Crystal & Symmetry & Case & Theory & CBM depth below vacuum [eV] \\
\hline
LiCl & P63mc & (10-10) surface, 3.4 Å film & LDA & 1.93 \\